DFT results

SrO2 in I4/mmm, (110) surface, ending in SrO2 over SrO2; r2SCAN; filled surface-state position with respect to the VB maximum 0.22 eV; mean tensile surface stress (τ11 + τ22)/2 1.7 N/m
anti-Ruddlesden–Popper Ca₄Bi₂O, (001) surface plane, terminated by Ca over Bi; r2SCAN+rVV10; filled surface-state position with respect to the VB maximum 0.15 eV; mean tensile surface stress (τ11 + τ22)/2 0.6 N/m
Ca₃AlN₃ in P2₁/c, no. 14, (100) surface plane, terminated by Ca over Ca and N; r2SCAN; filled surface-state position with respect to the VB maximum 0.12 eV; empty surface state depth below EC 2.04 eV; mean tensile surface stress (τ11 + τ22)/2 0.6 N/m
Zn4V2O9 in P21, (001) surface, ending in 2 O (out of 3 O) over O, V, half a plane of V, O, ZnO, O (out of 3 O) and 2 O; r2SCAN; filled surface-state position with respect to the VB maximum 0.53 eV; mean tensile surface stress (τ11 + τ22)/2 0.8 N/m
Y₄CrOS₆ in Pmn2₁, no. 31, (010) surface plane, terminated by 2 S over Y and YO; r2SCAN; filled surface-state position with respect to the VB maximum 0.19 eV; mean tensile surface stress (τ11 + τ22)/2 0.7 N/m
calcium-ferrite-type CaGa2O4 in Pnma, (001) surface, ending in O over O and 2 Ga; r2SCAN; filled surface-state position with respect to the VB maximum 0.61 eV; empty surface state depth below EC 0.86 eV; mean tensile surface stress (τ11 + τ22)/2 2.8 N/m
K₆Pb₂O₅ in P1̄, no. 2, (203) surface plane, terminated by Pb (out of PbO) over a half layer of K₁₂Pb₂O₈, O (out of PbO) and PbO; r2SCAN; filled surface-state position with respect to the VB maximum 0.68 eV; empty surface state depth below EC 1.20 eV; mean tensile surface stress (τ11 + τ22)/2 0.2 N/m
SrSe₂O₅ in P1̄, no. 2, (010) surface plane, terminated by O over O and O; r2SCAN; filled surface-state position with respect to the VB maximum 0.27 eV; mean tensile surface stress (τ11 + τ22)/2 0.4 N/m
CaRu₂O₆ in P3̄1m, no. 162, (0001) surface plane, terminated by a half layer of Ca over 3 O; r2SCAN; filled surface-state position with respect to the VB maximum 0.22 eV; mean tensile surface stress (τ11 + τ22)/2 -2.9 N/m
Mg(NO₃)₂ in Pa3̄, no. 205, (100) surface plane, terminated by O over NO; r2SCAN; filled surface-state position with respect to the VB maximum 1.13 eV; mean tensile surface stress (τ11 + τ22)/2 0.5 N/m
CuCdF₄ in I4/mcm, no. 140, (112) surface plane, terminated by F over 2 F; r2SCAN; filled surface-state position with respect to the VB maximum 0.13 eV; empty surface state depth below EC 1.03 eV; mean tensile surface stress (τ11 + τ22)/2 2.0 N/m
GdPS in Pnma, no. 62, (101) surface plane, terminated by Gd over Gd and S; r2SCAN; filled surface-state position with respect to the VB maximum 0.15 eV; mean tensile surface stress (τ11 + τ22)/2 0.8 N/m
TbCrTeO₆ in P3̄1c, no. 163, (0001) surface plane, terminated by a half layer of Tb over 3 O; r2SCAN+U (remark: 4f levels left out); filled surface-state position with respect to the VB maximum 0.85 eV; mean tensile surface stress (τ11 + τ22)/2 -4.7 N/m
CaZnSbF in P4/nmm, no. 129, (100) surface plane, terminated by CaZnSbF over CaZnSbF; r2SCAN; filled surface-state position with respect to the VB maximum 0.39 eV; mean tensile surface stress (τ11 + τ22)/2 -0.6 N/m
corundum-type Mg₄Ta₂O₉, (101̄1) surface plane, terminated by O (out of 3 O) over Mg (out of Mg₂Ta), O (out of 3 O), 2 O (out of 3 O), MgTa (out of Mg₂Ta), 2 O (out of 3 O) and Mg₂Ta; r2SCAN; filled surface-state position with respect to the VB maximum 0.78 eV; mean tensile surface stress (τ11 + τ22)/2 -0.4 N/m
BaPbSi₂O₆ in Cmcm, no. 63, (130) surface plane, terminated by 2 O (out of Si₂O₂) over O, 2 Si (out of Si₂O₂) and Pb; r2SCAN; filled surface-state position with respect to the VB maximum 0.13 eV; mean tensile surface stress (τ11 + τ22)/2 -0.4 N/m
ScIn(AsO₄)₂ in I4̄m2, no. 119, (100) surface plane, terminated by 2 O over ScInAs₂O₄; r2SCAN; filled surface-state position with respect to the VB maximum 0.36 eV; mean tensile surface stress (τ11 + τ22)/2 2.1 N/m
C7H5LaO7S in P-1, (1-10) surface, ending in 2 H (out of 3 H) over H (out of 3 H) and CHO2; r2SCAN+rVV10; filled surface-state position with respect to the VB maximum 0.30 eV; mean tensile surface stress (τ11 + τ22)/2 0.4 N/m
KSi2P3 in C2/c, (11-1) surface, ending in Si over 2 P and 2 P; r2SCAN; filled surface-state position with respect to the VB maximum 1.13 eV; mean tensile surface stress (τ11 + τ22)/2 0.7 N/m
U(BH₄)₄ in Cmcm, no. 63, (100) surface plane, terminated by 2 H over H, B, H (out of 3 H) and 2 H; r2SCAN+rVV10; filled surface-state position with respect to the VB maximum 0.43 eV; mean tensile surface stress (τ11 + τ22)/2 -0.1 N/m
BiTa₃O₉ in P2₁/m, no. 11, (101̄) surface plane, terminated by Bi over 2 O; r2SCAN; filled surface-state position with respect to the VB maximum 0.18 eV; mean tensile surface stress (τ11 + τ22)/2 1.2 N/m
Cr₄GeS₈ in F4̄3m, no. 216, (100) surface plane, terminated by 2 S over 2 S and 2 Cr; r2SCAN; filled surface-state position with respect to the VB maximum 0.12 eV; mean tensile surface stress (τ11 + τ22)/2 0.9 N/m
Sr₂Co₂O₅ in Cc, no. 9, (010) surface plane, terminated by 2 O over O; r2SCAN; filled surface-state position with respect to the VB maximum 0.24 eV; mean tensile surface stress (τ11 + τ22)/2 -0.5 N/m
Fe2O2(TeO3) in P21/c, (10-1) surface, ending in O over O and Fe; r2SCAN+U; filled surface-state position with respect to the VB maximum 0.37 eV; mean tensile surface stress (τ11 + τ22)/2 0.1 N/m
scheelite-type HfSiO₄ in I4₁/a, no. 88, (001) surface plane, terminated by 2 O over HfSi; r2SCAN; filled surface-state position with respect to the VB maximum 0.25 eV; mean tensile surface stress (τ11 + τ22)/2 4.1 N/m
alpha-NaFeO₂, (101̄4) surface plane, terminated by O over NaFe; r2SCAN+U; filled surface-state position with respect to the VB maximum 0.54 eV; mean tensile surface stress (τ11 + τ22)/2 2.0 N/m
Cs₂LiCo(CN)₆ in Fm3̄m, no. 225, (110) surface plane, terminated by 2 N over 2 C; r2SCAN; filled surface-state position with respect to the VB maximum 0.47 eV; mean tensile surface stress (τ11 + τ22)/2 0.1 N/m
Cs₂CuF₆ in I4/mmm, no. 139, (100) surface plane, terminated by 2 F over Cs₂CuF₂; r2SCAN; filled surface-state position with respect to the VB maximum 0.11 eV; mean tensile surface stress (τ11 + τ22)/2 0.1 N/m
anti-Ruddlesden-Popper Ba₄Bi₂O, (001) surface plane, terminated by Ba over Bi; r2SCAN+rVV10; filled surface-state position with respect to the VB maximum 0.48 eV; mean tensile surface stress (τ11 + τ22)/2 0.7 N/m
Bi₆Cr₂O₁₅ in Ccc2, no. 37, (110) surface plane, terminated by O over Cr, O, O, O, Bi, O and Bi; r2SCAN; filled surface-state position with respect to the VB maximum 0.35 eV; mean tensile surface stress (τ11 + τ22)/2 0.1 N/m
KCoP₃O₉ in P6̄c2, no. 188, (112̄0) surface plane, terminated by 2 O (out of 5 O) over a half layer of P₂O₄, O, P, 3 O (out of 5 O) and P; r2SCAN+U; filled surface-state position with respect to the VB maximum 0.21 eV; empty surface state depth below EC 0.53 eV; mean tensile surface stress (τ11 + τ22)/2 -0.2 N/m
LaBN₂ in P1̄, no. 2, (11̄0) surface plane, terminated by N over B₂N; r2SCAN; filled surface-state position with respect to the VB maximum 0.41 eV; empty surface state depth below EC 0.24 eV; mean tensile surface stress (τ11 + τ22)/2 0.8 N/m